Simulation summary

| Formula | Space group | Functional | Result |
|---|---|---|---|
| BaYMnTe4 | P21/m | r²SCAN+rVV10 | principal EFG component Vzz at the Ba site 4.30 ×10²¹ V/m²; asymmetry parameter η of the Ba EFG tensor 0.16; Ba quadrupolar coupling magnitude 24.5 MHz; highest pure quadrupole resonance frequency of barium 12.3 MHz; principal EFG component Vzz at the Y site 4.37 ×10²¹ V/m²; asymmetry parameter η of the Y EFG tensor 0.76 |
| Pt6Zn5Ga | Immm | r2SCAN | principal EFG component Vzz at the Ga site -2.77 ×10²¹ V/m²; asymmetry parameter η of the Ga EFG tensor 0.26; Ga quadrupolar coupling magnitude 11.5 MHz; highest pure quadrupole resonance frequency of gallium 5.79 MHz |